Simulation summary

We ran HSE06 on Ba₂AlNbO₆ (barium aluminum niobate) [Fm3̄m, No. 225] (ε_biax = +1% in the (111) plane) (remark: doubtful: the result may have an error that comes from the set-up or the analysis) and found that its directional harmonic mean hole mass ⟨1/m_h*⟩⁻¹ is 1.278 m0.

When monoclinic perovskite bismuth manganese trioxide [C2/c, No. 15] (treated as non-magnetic) is calculated with AM05 (remark: doubtful: it includes the strain energy of another functional's geometry), the energy difference ΔE with respect to the ferromagnetically initialised state is 1011 meV per Mn atom.

We ran PET-OMat-S (machine-learned potential) on ordered In₄.₅Al₁.₅O [P3̄m1, No. 164] and found that its softest optical mode frequency at q = 0 (negative if unstable) is -38.45 cm^-1.

When stannite copper cadmium germanium selenide [I4̄2m, No. 121] is calculated with HSE06, the formation enthalpy is -0.47 eV/atom.

When Ni₂NpSi₂ [I4/mmm, No. 139] (ε_biax = +0.75% in the (110) plane) is calculated with PBEsol (remark: doubtful), the total energy per atom referenced to zero strain is 1.245 meV per atom and the direction-averaged in-plane stress σ_ip (positive for tension) is 1.830 GPa.

When NaLa2TlSe4 [P2/m] is calculated with vdW-DF-cx (remark: doubtful), the effective mass of electrons is 0.72 m0.

We ran HSE06 on Cl₆Mg₂Pb [P3̄1m, No. 162] and found that its mean atomic volume is 25.4 Å3/atom.

We ran rev-vdW-DF2 on Ta₅W₂ [R3̄m, No. 166] and found that its calculated band gap E_g is 0.00 eV.

We ran r2SCAN on Pt2Al3 [P-3m1] (+2% uniaxial strain along [11-20]) and found that its mean atomic volume is 16.1 Å3/atom.

When Co₂Fe₅Sn [I4/mmm, No. 139] is calculated with MS-B86bl (remark: doubtful: it includes the strain energy of another functional's geometry), the formation enthalpy is -0.05 eV/atom.

When Li₃Ru₂Y [P6/mmm, No. 191] is calculated with rev-vdW-DF2, the density of electronic states g(E) within roughly 0.2 eV on either side of the Fermi level is 0.796 states/eV per atom, the DOS spin polarization near E_F is -12.17 % and the largest atomic spin magnetic moment is 0.326 μ_B.

When CTe₂ (carbon ditelluride) [Pbcn, No. 60] (at 1 GPa) is calculated with DSH, the calculated lowest direct band-gap energy E_dir is 1.267 eV.

We ran optB86b-vdW on Ni2GaS4 [Fd-3m] and found that its density of electronic states g(E) within roughly 0.4 eV on either side of the Fermi level is 0.696 states/eV per atom.

When Fe₂NiSi [P4/mmm, No. 123] is calculated with MS1, the formation enthalpy is -0.30 eV/atom.

When Ba6NiZn [P-31c] is calculated with PET-OMat-S (machine-learned potential), the formation enthalpy is -0.02 eV/atom.

When CuGaNiPt [P4/nmm, No. 129] is calculated with HSE06, the calculated band gap E_g is 0.00 eV.